Calculated properties

Compound  Symmetry  Case  Functional  Remark  Result
amorphous In-Ga-Zn-O (In:Ga:Zn = 1:3:6)  -  O atom (bonded to 1 In and 3 Zn at 1.90 to 2.07 Å), sample 7, generated by quenching, no defect introduced  r2SCAN meta-GGA  such values missed their lab check; a learned potential made the glass  nuclear quadrupole coupling constant C_Q of ¹⁷O -1.28 MHz; quadrupolar asymmetry 0.87
hydroxylated wurtzite ZnO(0001) surface with 5.6 OH per nm² in bridge sites  -  surface Zn atom (bonded to 3 O, and to N of the adsorbate; 1.1 Å below the adsorbate-free surface's top heavy atom) beside the adsorbed product of the step O-H* + Sn(iPr)(NMe2)3 → O-Sn(iPr)(NMe2)2* + HNMe2, surface coverage 0.92 nm⁻²  HSE06 ΔSCF on r2SCAN+rVV10 geometries  its lab check passed, but had no case like this; the slab has an unscreened polarization field; the slab's own field lowers the top's lines by roughly 0.2 eV against the substrate's; the product may have lower forms  ΔBE(Zn 2p3/2) vs. the substrate peak 0.12 eV
ordered GeSe₀.₂₅S₀.₇₅  P1̄, triclinic  interstitial Pt atom (Ptᵢ), alloy with ordered site occupancies  r2SCAN+rVV10 with HSE06 band edges  a lower state may be missing; spin-orbit coupling matters here, and is left out; less sure for a partly filled d or f shell; a charge may not be stable  (2+/0) CTL above the VBM 0.29 eV; (2+/0) CTL below the CBM 1.33 eV
ZrF₄ (β polymorph), (1̄11) surface  -  ligand transfer F* + CCl4 → Cl* + CFCl3, which hands Cl to a top Zr atom (originally bonded to 6 F), in-plane supercell area: 1.80 nm2  HSE06-D3(BJ)//r2SCAN+rVV10  r2SCAN+rVV10 missed its lab check on barriers; a lower path may exist; the saddle may be that of another motion  activation energy from the adsorbed state 1.45 eV; transition-state energy relative to the separated reactants 0.91 eV; activation energy of the reverse reaction, measured from the adsorbed products 1.39 eV; largest cumulative energy rise from any state to a later one on the reaction and desorption pathway 1.45 eV
rutile germanium oxide  -  F-vacancy pair (F_O–V_O), charge 0, spin 1/2, about C2v symmetry, nucleus: Ge with 4 O at 1.87 to 1.99 Å, with the most spin, mean of 2 alike  r2SCAN on HSE06 geometries  -  e²qQ/h of ⁷³Ge 53.2 MHz; site spin magnetisation (Voronoi-cell integration) 0.266 electrons
alpha-aluminium oxide  R3̄c, rhombohedral  Ir dopant on an Al site (Ir_Al), charge -1, spin 1/2, about C1 symmetry, nucleus: O with 3 Al at 1.83 to 2.00 Å and 1 Ir at 2.08 Å, 2.08 Å from the atom with the most spin  HSE06 hybrid DFT  -  integrated p spin density inside the atomic PAW sphere 0.004 electrons
the aqueous cleavage of the Si-N bond of Si(NHSiH3)(NH2)2-NH2 (a cluster model of silicon nitride) by H3PO4  -  3 further explicit waters, etchant at 1 mol/L, associative path  PBE0-D3(BJ)/SMD//B3LYP-D4  this method missed its lab check; in ωB97M-V/SMD it lies below a neighboring minimum, so is no barrier from that side  Gibbs free energy change from the isolated reactants to the second transition state (involving 2 H transfers) at 25 °C -34.6 kJ mol⁻¹
gaseous MoH2CpCl(CO)2  -  -  ωB97X-D3(BJ)  -  electric dipole magnitude 5.58 D
ZnS (zinc(II) sulfide)  P6₃mc, hexagonal  (0001) surface plane, wurtzite, 18.8 Å slab, stepped cut, 7.62 × 7.62 Å surface cell at 60°  r2SCAN meta-GGA  may depend on the slab's thickness; may be a surface state  smaller of the 2 distinct ionization energies 5.55 eV; highest of the 2 distinct vacuum-referenced ionization energies 5.59 eV
amorphous In-Ga oxide (In:Ga = 1:1)  -  Ga atom (bonded to 5 O at 1.81 to 2.11 Å), defect-free, quenched sample 7  HSE06 on r2SCAN geometries  such values missed their lab check; a learned potential made the glass  NQCC C_Q for Ga-71 -33.0 MHz
post-reaction complex for the gas-phase ligand metathesis Si(CH₃)(OCH₃)₃ + Al(CH₃)₃ → Si(CH₃)₂(OCH₃)₂ + Al(CH₃O)(CH₃)₂  -  multiplicity: singlet  ωB97X-D3(BJ)  -  r(Al–O) for the bond made in the reaction 1.75 Å; Al-O Mayer bond order (bond formed by the reaction) 0.93
hydroxylated rutile SnO₂(110) with terminal OH at 4.7 nm⁻² and bridging OH at 4.7 nm⁻²  -  reaction OH* + NH3 → NH2* + H2O (surface group's replacement), 1.29 nm² simulation cell  HSE06-D3(BJ)//r2SCAN+rVV10  not checked against measurements; sensitive to the slab's thickness  activation energy from the adsorbed state 2.36 eV; transition-state energy relative to the separated reactants 1.78 eV; reverse reaction barrier relative to the adsorbed product state 2.06 eV
M-phase (P21/c) ZrO₂ (1̄11) film with 6 layers of metal ions and vacuum on both sides  -  with 2 H2O taken up on each face, doped with 1 Ti for Zr per 44 Å² cell, dopants in the outermost cation layer  one-shot HSE06 on r2SCAN+rVV10 orbitals and geometries  the same calculation in r2SCAN+rVV10 missed its lab check  segregation energy ΔE_seg with respect to the slab's middle layers (negative values favour segregation) -0.205 eV per Ti
H-containing amorphous SiOCN (11 at.% H, simulated as Si₄₀O₄₀N₁₈C₁₀H₁₄)  -  reaction Si-N + CH3OH → Si-OCH3 + H-N of one molecule with one Si-N bond, mean value for 3 representative bonds  r2SCAN on r2SCAN+rVV10 geometries  barely checked against measurements; the glass is a bond-switching model; probably about 0.2 eV too low, to judge by coupled cluster on molecules; at some sites the attacked bond doesn't fully break; at some sites a higher saddle may lie on the way  ΔE‡ (relative to the separated gas molecule and glass) 2.49 eV; reaction barrier measured from the molecule's most stable state beside the bond 2.51 eV
Si migration along a Σ3 [11̄0](111) symmetric tilt boundary of bcc-Mo  -  -  DFT (PBEsol)  the same calculation in r2SCAN missed its lab check  total activation energy for diffusion along [11̄0] 1.97 eV; total activation energy for diffusion along [112̄] 1.97 eV; activation energy difference relative to bulk diffusion, along the easiest direction -2.10 eV; activation enthalpy of s·δ·Dgb relative to volume diffusion, lowest-energy direction -2.91 eV
oxygen vacancy with incorporated nitrogen near the interface between amorphous Al₂O₃ and the amorphous InGaZnO₄ beneath it  -  in the amorphous InGaZnO₄, 2.5 Å away from interface 2  HISS  one site in one model; shallow levels aren't counted; the defect moves or rebonds away from this site; includes a wider rearrangement of the stack; a more oxidized form may be more stable  lowest-formation-energy charge state with the Fermi level at the valence band edge of amorphous InGaZnO₄ 5 e
the gas-phase insertion SiF4 + GeH2 → GeH2FSiF3  -  -  PBE0-D3(BJ)//ωB97X-D3(BJ)  -  H(products) − H(reactants) at 298 K -78.4 kJ mol⁻¹
α-cristobalite SiO2(101) with 4.9 OCH3 per nm²  -  Al atom (in AlCl2; bonded to 2 Cl, and to 2 O of the surface) of reacted AlCl3 (split into AlCl2 (on O) and CH3Cl (with CH3 from the slab, with no bond to the surface)), coverage 0.61 per nm²  r2SCAN+rVV10  other products may be lower  shortest Al–Cl bond length 2.11 Å; longest Al–Cl bond length 2.12 Å; shortest adsorbate–surface Al–O distance 1.70 Å; distance from Al to the farthest surface O atom bonded to it 1.95 Å; vertical position with respect to the top non-H surface atom prior to adsorption -0.2 Å
TaB₂ (tantalum diboride)  P6/mmm, hexagonal  Cl bound to the Ta vacancy  PBEsol on rescaled r2SCAN geometries  not checked against measurements; the real crystal is probably full of vacancies, unlike this ideal one; the small cell strains the interstitial, raising its energy  log10 of the vacancy-to-host-atom ratio at which half of the chlorine is trapped at 100 °C -67.9; log10 of the vacancy-to-host-atom ratio at which half of the chlorine is trapped at 400 °C -38.2; log10 of the vacancy-to-host-atom ratio at which half of the chlorine is trapped at 800 °C -24.4
MoSi₂ (moly disilicide)  -  surface step with line direction [11̄1] on the (110) plane, C11b structure, unreconstructed, monolayer-high step  RPBE on rescaled PBEsol geometries  not checked against measurements; not resolved from the numerical error  step-step repulsion strength A (energy per length A/w² at step spacing w) 91 meV Å
amorphous In-Ga-Zn-O (In:Ga:Zn = 1:1:4)  -  O atom (of those within 4 Å) whose 1s level changes most at an O vacancy holding one H (charge -1; with two electrons trapped on metals)  LAK on r2SCAN geometries  such values missed their lab check; a learned potential made the glass; most sites may ionize in a larger cell; some sites include a lasting rearrangement of the glass; most sites are probably less stable than at charge +1  mean magnitude of the ¹⁷O quadrupolar coupling constant C_Q over 22 sites 3.01 MHz; smallest absolute ¹⁷O quadrupole coupling constant C_Q among 22 sites 1.06 MHz; max abs(C_Q) of ¹⁷O over 22 sites 4.73 MHz; standard deviation (1σ) of the magnitude of the ¹⁷O quadrupolar coupling constant C_Q over 22 sites 1.04 MHz; average of abs(C_Q) for oxygen-17 over the 3 sites where it is bound to 1 In, 1 Ga and 2 Zn 2.48 MHz; ¹⁷O NMR quadrupolar coupling magnitude abs(C_Q), averaged over the 4 sites with 1 O–In and 3 O–Zn bonds each 2.36 MHz
AuAl₂ (purple gold)  Fm3̄m, cubic  Sn dopant on an Al site (Sn_Al)  r2SCAN meta-GGA  -  Sn Bader charge 0.41 e; local magnetic moment on Sn 0 μ_B; Ω_rel 8.2 Å³; shortest tin-gold distance 2.70 Å; shortest tin-aluminum distance 3.06 Å
Hf diffusion in bulk fcc Ir  -  -  RPBE  the same calculation in r2SCAN missed its lab check  energy of Hf in the substitutional position above its ground-state configuration there 0.00 eV; ΔE(Hf_Ir–V_Ir) vs. the lowest-energy Hf configuration there 1.42 eV
rutile GeO₂ (P42/mnm) containing 1.5×10²¹ cm⁻³ substitutional Mo on Ge sites (4.17% site fraction)  -  periodic charge-neutral doping, pristine r2SCAN lattice constants, SOC not included  LAK on r2SCAN geometries  not checked against measurements  theoretical lowest majority-spin in-gap impurity band centre, E − E_VBM 0.91 eV; theoretical lower band edge of the lowest impurity band in the majority-spin channel inside the gap, above the valence-band top 0.90 eV; theoretical upper band edge of the lowest majority-channel dopant band within the bandgap, referenced to the VBM 0.92 eV; occupancy f of the lowest majority-spin impurity band (IB) in the gap 100 %; share on Mo of the lowest majority-spin impurity band in the gap 79 %; localisation on the atoms neighbouring Mo of the lowest majority-spin in-gap impurity band 7 %